compound; case; functional; remark; ΔETS relative to a lone neutral passivated DB and HCl gas [eV]
As dangling bond with one As, one Ga and one In back-bond near the Al₂O₃/As-terminated In₀.₅Ga₀.₅As(001) interface; 1.4 Å into the In0.5Ga0.5As from interface 2, the lower As-terminated (001) face of In0.5Ga0.5As against Al2O3, total charge 0, reaction: among the atoms of As-H + HCl, a step that breaks As-H, As-H and Ga-As and forms As-As and H-H; HISS; "one path at one site in one model; a more direct path may be much lower; not checked against measurements"; 1.49
dangling bond of N3≡Ga• type near the SiO₂ interface with both polar faces of GaN; 0.7 Å into the GaN from interface 1, the Ga face, (0001), of GaN against SiO2, total charge 0, reaction: among the atoms of Ga-H + HCl, a step that breaks Ga-H and O-H and forms Ga-Cl and H-H; HISS; "one path at one site in one model; a more direct path may be much lower; not checked against measurements"; 0.14
threefold-coordinated Si atom with one dangling bond and three Si neighbours, near the interface between HfO₂ and Si(001); 0.7 Å into the Si from interface 2, the lower (001) face of Si against HfO2, total charge 0, reaction: among the atoms of Si-H + HCl, a step that breaks Si-H, O-H and Hf-Cl and forms Si-Cl, Hf-Cl, Hf-H and H-H; DFT-HSE06; "one path at one site in one model; a more direct path may be much lower; not checked against measurements"; 1.49